First-principles data

- ZrSb (space group P213): r2SCAN+rVV10 bulk modulus B_0 113 GPa
- LaRhGa₂ (space group Cmmm): r²SCAN bulk modulus B_0 96 GPa
- Hf₂Pd (space group I4/mcm): r²SCAN bulk modulus B_0 145 GPa
- Ag₂HgSiSe₃S (space group Pmn2₁): r2SCAN+rVV10 bulk modulus B_0 57 GPa